First-principles data

## ZrGeSiN4 (space group Imma, #74)
GGA-PBEsol results
bulk elastic modulus: 224 GPa

## AgAu5Zn2 (space group I4/mmm, #139)
GGA-PBEsol results
bulk elastic modulus: 152 GPa

## HfVSi2O7 (space group C2, #5)
GGA-PBEsol results
bulk elastic modulus: 161 GPa

## Sr2ThAg2S5 (space group C2/m)
GGA-PBEsol results
bulk elastic modulus: 53 GPa

## lithium indium diselenide (space group P-4m2, #115)
GGA-PBEsol results
bulk elastic modulus: 36 GPa

## CaRhN (space group P42/mmc, #131)
HSE results
bulk elastic modulus: 110 GPa

## CaGeF6 (space group R-3, #148)
HSEsol+SOC results
bulk elastic modulus: 10 GPa

## W2Nb2Si7Ge (space group I4mm, #107)
PET-MAD-S 1.6 (machine-learned potential) results
bulk elastic modulus: 176 GPa

## Cu2CdSiSeTe3 (space group Cm, #8)
GGA-PBEsol results
bulk elastic modulus: 59 GPa

## MgHgZn2Se4 (space group P3m1, #156)
GGA-PBEsol results
bulk elastic modulus: 55 GPa

## SrMgAgSn2 (space group I-4m2, #119)
HSE results
bulk elastic modulus: 48 GPa

## Ti2RhNi (space group P4/mmm)
HSE results
bulk elastic modulus: 196 GPa